CSi7 (Pmm2) by GFN1-xTB (tight binding) → ΘD (elastic) 607.5 K
GaAlPSb (Pmm2) by PET-OMat-S+D3(BJ) (machine-learned potential) → ΘD (elastic) 333.4 K
CsRb3H2Br2 (I4/mmm) by DFT (PBE) → ΘD (elastic) 145.3 K
In5GaN6 (P31m) by r2SCAN meta-GGA → ΘD (elastic) 414.2 K
Sn3GeO8 (P2/m) by DFT (PBE) → ΘD (elastic) 541.2 K
GaB3P4 (Cm) by GFN1-xTB (tight binding) → ΘD (elastic) 676.4 K
NiSe (Fm-3m) by DFT (PBEsol) → ΘD (elastic) 305.4 K, C11 180.4 GPa, C12 90.23 GPa, C13 120.0 GPa, C33 160.7 GPa, C44 71.39 GPa
Ge3Sn2SiN8 (Pm) by PET-OMat-S (machine-learned potential) → ΘD (elastic) 475.5 K